Calculated properties

The point defect Sb<sub>Se</sub> in paraguanajuatite (bismuth triselenide) (on the 6c site with 3 Bi neighbours at a mean 2.85 Å) was studied in r2SCAN+rVV10 with HSE06 band edges (remark: spin-orbit coupling matters here, and is left out; a charge may not be stable; an unsure finite-size correction; this method missed its lab check), where its (+5/−1) charge transition level above the VBM equals 0.22 eV and its (+5/−1) charge transition level below the CBM equals 0.59 eV. Within r2SCAN+rVV10//rev-vdW-DF2, CH<sub>3</sub>CH<sub>2</sub>CH(a) → CH<sub>3</sub>CH<sub>2</sub>C(a) + H(a) on the Rh(100) facet (remark: the same calculation in rev-vdW-DF2 missed its lab check) is found to have an activation barrier relative to the adsorbed reactant of 0.05 eV. One Ne atom in Sc<sub>2</sub>O<sub>3</sub> in the amorphous state (at one cell's lowest site, centred 1.94 Å from the nearest atom of the undisturbed glass, closest contact Ne to O 2.42 Å) was studied in PBE0-D3(BJ) on r2SCAN+rVV10 geometries (remark: not checked against measurements; a learned potential made the glass; bonds of the glass change), where its gas insertion energy E<sub>ins</sub> (w.r.t. the free gas, negative for binding) equals 0.99 eV. Within optB88-vdW//rev-vdW-DF2, the reaction Mo(PF3)6(g) + O2(g) → Mo(s) + 2 POF3(g) + 4 PF3(g) (remark: this method missed its lab check, putting depositions too far uphill) is found to have a reaction energy (electronic) of -2.37 eV, a free energy change of the reaction at 200 °C, 1 bar of each gas of -5.79 eV, a free energy change of the reaction at 300 °C, 1 bar of each gas of -6.44 eV and a free energy change of the reaction at 400 °C, 1 bar of each gas of -7.08 eV. Within DFT-HSE06, the Cl<sub>C</sub>-Vac<sub>Si</sub> complex in 4H-carborundum (in its lowest form at each charge) (remark: not checked against measurements) is found to have a ΔE^f (q = 0, hydrostatic, ΔV/V<sub>0</sub> = -1.5%) of 162 meV, a ΔE^f (q = 0, hydrostatic, ΔV/V<sub>0</sub> = +1.5%) of -173 meV, a change in defect formation energy at -2% biaxial strain in the (001) plane for charge state 0 of 258 meV, a change in defect formation energy at +2% biaxial strain in the (001) plane for charge state 0 of -405 meV, a formation energy at -1% strain under [100] uniaxial stress relative to the unstrained crystal, charge state 0, energetically most favourable orientation of 43 meV and a formation energy at +1% strain under [100] uniaxial stress relative to the unstrained crystal, charge state 0, energetically most favourable orientation of -98 meV. Bi-doped ZnO (P63mc, 2.78% of Zn sites substituted, 1.2×10²¹ cm⁻³) (periodic array of neutral dopants, at the undoped r2SCAN lattice, no spin-orbit coupling) was studied in DFT-r2SCAN (remark: not checked against measurements), where its penetration of the Fermi level into the conduction band equals 0.907 eV. the reaction AlHI2* → AlHI* + I* on Al/Cu-terminated θ-CuAl2(101) was studied in r2SCAN+rVV10//rev-vdW-DF2 (remark: this method puts whole depositions too far uphill), where its reaction energy for separately adsorbed reactants and products equals -0.14 eV. boron interstitial close to the amorphous Al<sub>2</sub>O<sub>3</sub>/amorphous InGa<sub>3</sub>Zn<sub>2</sub>O<sub>8</sub> interface (1.4 Å into the amorphous InGa3Zn2O8 from interface 2, bonded to 4 O at charge +3, bonded to 1 Ga + 2 O at charge +1) was studied in HISS (remark: one site in one model; one charge is only metastable; includes a wider rearrangement of the stack; not converged with the cell's size; an unsure charge correction; its depth differs with its charge; the same calculation in HSE06 missed its lab check), where its (+3/+2) charge transition level above the a-InGa<sub>3</sub>Zn<sub>2</sub>O<sub>8</sub> VBM equals 6.17 eV. An F atom (bonded to Cl; F-Cl 1.65 Å) of intact adsorbed ClF3 on amorphous HfO<sub>2</sub> with a surface fluorine density of 6.7 nm⁻² (coverage 0.84 per nm²) was studied in r2SCAN on r2SCAN+rVV10 geometries (remark: one small patch, and a learned potential made the glass; the surface is metastable, as it has a lower form; partly dissociated, with a bond stretched by over 18%; at best metastable, as a reacted form is lower), where its Bader atomic charge q(F) in the electronic ground state equals -0.41 e. the reaction Cu(acac)2(g) + 1/2 (CH3)2NNH2(g) → Cu(s) + 4/3 Hacac(g) + 2/3 CH3CCH(g) + 2/3 CH2CO(g) + 1/2 CH2NH(g) + 1/2 HCN(g) + 2/3 H2O(g) (Hacac: acetylacetone (enol), acac: acetylacetonate) was studied in ωB97M-V with measured sublimation enthalpies (remark: this method missed its lab check), where its reaction enthalpy at 298 K equals 1.94 eV. A Zn atom (neighbours O at 2.00, 2.00, 2.03 and 2.08 Å; nearest metal Zn at 2.91 Å; 3.36 Å from the defect) at an O vacancy holding one H (charge 0; as H on metal; the missing O was bonded to 2 Ga and 1 Zn; nearest metals Ga at 1.7 Å, Zn at 2.0 Å, Ga at 2.9 Å, Zn at 3.0 Å and Zn at 3.3 Å) in amorphous gallium-zinc oxide (1:5 Ga:Zn) was studied in LAK on r2SCAN geometries (remark: a learned potential made the glass; it may ionize in a larger cell; this form is never the stable one in HSE06), where its spin-up minus spin-down s-electron count in the atomic PAW sphere equals 0.008 electrons, its p-projected spin density integrated over the atomic PAW sphere equals 0.007 electrons and its net spin of d character in the atom's projector augmented-wave sphere equals 0.012 electrons. a 5-atom Nb cluster on the bare α-Al<sub>2</sub>O<sub>3</sub>(0001) surface (lowest heaped or upright form) was studied in r2SCAN+rVV10, where its shortest Nb-Nb distance in the cluster equals 2.29 Å, its min. distance to a surface oxygen atom equals 2.13 Å, its Σm_Hirshfeld over the cluster atoms (spin only) equals 1.0 μB and its cluster–substrate binding energy excluding the relaxation of the detached cluster (positive = bound) equals 7.48 eV. gaseous Mo(CO)3(py) (name: tricarbonyl(pyridine)molybdenum) was studied in ωB97M-V//ωB97X-D3(BJ) (remark: not checked against measurements), where its EA (adiabatic) equals 1.32 eV. Within r2SCAN+rVV10, the etch step (*O)3Si(CH3) + HF(g) + HF(g) → (*O)2SiF(CH3) + *OH + HF(g) (HF breaking the Si-O back bond, with a second HF as the proton's relay) on α-SiO<sub>2</sub> (cristobalite) (101) with 4.9 surface Si-CH<sub>3</sub> moieties per nm² (1.63 nm² cell) (remark: not checked against measurements) is found to have a coadsorption energy E<sub>coads</sub> of both reactant molecules (negative = bound) of -0.97 eV, a reaction energy from separated reactants to separated products of 0.48 eV, an overall reaction energy at the best site identified (reactants and products both separated) of -0.51 eV and a ΔE (separated reactants → adsorbed products) of 0.25 eV. Nickel on the silicon site at the undissociated screw dislocation in elemental silicon (Si) [Fd-3m] (Burgers vector 1/2⟨110⟩, line along ⟨110⟩, core structure: glide set, reconstructed with a double period, one defect per 15.4 Å of line) was studied in HSE06 on r2SCAN geometries (remark: the same calculation in r2SCAN missed its lab check), where its binding energy to the dislocation (positive = attractive) for a mid-gap Fermi level, charge state 0 at the core and -1 in the bulk equals 1.72 eV and its E<sub>b</sub> to the dislocation (q = 0, E<sub>b</sub> > 0 attractive) equals 1.72 eV. Within binary-encounter-Bethe (BEB) theory on G0W0 levels//ωB97X-D3(BJ), gaseous Mo(cod)(CO) (name: carbonyl(1,5-cyclooctadiene)molybdenum) (remark: not checked against measurements) is found to have a Maxwellian electron-impact ionization rate coefficient at T<sub>e</sub> = 2 eV of 2.8e-15 m³/s, a Maxwellian electron-impact ionization rate coefficient at T<sub>e</sub> = 3 eV of 1.4e-14 m³/s, a Maxwellian electron-impact ionization rate coefficient at T<sub>e</sub> = 5 eV of 6.4e-14 m³/s and a Maxwellian electron-impact ionization rate coefficient at T<sub>e</sub> = 10 eV of 2.7e-13 m³/s. Within r2SCAN ΔSCF, an O atom (of a hydroxyl; neighbours Zn at 2.05 Å (which has 5 O), In at 2.17 Å (6 O), Zn at 2.38 Å (5 O); H at 0.966 Å; 0.97 Å from the defect) at interstitial H (charge -1; as a hydroxyl; nearest metals Zn at 2.5 Å, In at 2.8 Å, Zn at 2.9 Å, Zn at 3.1 Å and In at 3.1 Å) in amorphous indium-zinc oxide (1:2 In:Zn) (remark: a learned potential made the glass; it may ionize in a larger cell; metals trap two of the electrons, and in HSE06 such forms are almost never as stable as charge +1; without the cell's charged background, about 0.2 eV higher per unit of positive charge) is found to have an O 1s binding energy relative to the average for oxygen in the defect-free film of 1.24 eV. tetragonal (P42/nmc) Hf0.5Zr0.5O2 with Ca on 6.25% of the cation sites and compensating vacancies on 3.12% of the O sites (clamped to the polar phase's (001) plane at 0% biaxial strain, in its own lowest orientation, one quasi-random Hf15Zr15Ca2O62 cell) was studied in r2SCAN+rVV10 (remark: the tetragonal cell is distorted, and is tetragonal only on average), where its Bader charge of Hf (average) equals 2.73 e. Ag on C's site in C [Fd-3m] (net spin 3 μB at charge 0 and 2 μB at charge -1) was studied in DD-r2SCAN (remark: the spin is unsure; such values missed their lab check), where its vertical emission energy for radiative capture of an electron by the defect in charge state 0 equals 1.90 eV, its vertical excitation energy from the defect level to the CBM, initial charge state -1 equals 2.17 eV, its vertical luminescence energy for valence-band hole capture, initial defect charge -1 equals 3.41 eV and its E<sub>abs</sub> for hole photoemission to the valence band from q = 0 (vertical) equals 3.68 eV. Within BEEF-vdW on rev-vdW-DF2 geometries, an ordered monolayer of the phosphonic acid C18H39O3P (R-PO(OH)2 → RPO3* + H2, R = octadecyl) on bare Ag(111) (3.47 molecules per nm², 1 per cell) (remark: not checked against measurements) is found to have a per-molecule reaction energy ΔE<sub>r</sub> (from the uncoated surface and gaseous reactant, ΔE<sub>r</sub> < 0 favorable) of -1.02 eV and a substrate workfunction (WF) before SAM deposition of 4.63 eV. the reaction cyclo[C(CH3)(SiI3)CHCHCHCH]* → (MeCp)* + SiI3* on Si-terminated HfSi(210) (axes b < c < a) was studied in r2SCAN+rVV10//rev-vdW-DF2 (remark: the same calculation in rev-vdW-DF2 missed its lab check; an adsorbate has partly split; it probably has a faster way to split; further bonds break past the saddle), where its activation barrier relative to the adsorbed reactant equals 0.60 eV. The point defect Ba<sub>As</sub> in monoclinic arsenic(III) selenide [P2<sub>1</sub>/c] (on the 4e site with 3 Se neighbours at a mean 2.42 Å) was studied in DD-RSH-CAM (remark: this method missed its lab check), where its (+1/−1) charge transition level above the VBM equals 1.02 eV and its (+1/−1) charge transition level below the CBM equals 1.13 eV. aqueous-phase Hf–O bond breaking by HCl in the Hf(OH)<sub>3</sub>-OAl(OH)<sub>2</sub>(H<sub>2</sub>O) cluster modelling doped or mixed-composition HfO<sub>2</sub> (3 further explicit waters, etchant at 1 mol/L, its parts already together, direct path with no adduct) was studied in PBE0-D3(BJ)/SMD//B3LYP-D4 (remark: this method missed its lab check; includes the metal's uptake of water; the metal may hold too few waters; forms with a further bridge, which can be much lower, were left out), where its Gibbs free energy of association of the separated reactants into the reactant complex at 25 °C equals -86.3 kJ/mol, its Gibbs energy of activation Δ‡G at 25 °C referenced to the separated reactants (Hf–Cl bond making, Hf–O bond breaking) equals -30.6 kJ/mol and its free energy of the product complex with respect to the isolated reactants at 25 °C equals -84.0 kJ/mol. The band of the O-C stretch of CH3 bonded to O (one mode per cell) at the reacting site before the step OMe* + H* → MeOH (earlier: MeOH dissociates at a bond to H) on bare Ru(0001) (1.0 nm² cell) was studied in DFT-PBEsol (remark: such values missed their lab check in r2SCAN+rVV10), where its harmonic frequency ω equals 1008 1/cm.